Calculated properties

crystal	symmetry	case	functional	calculated minimum direct band gap [eV]
tetragonal Li2SiN2	I4/mmm	using the Li2CN2 cell parameters	GW (G0W0 from PBE)	2.899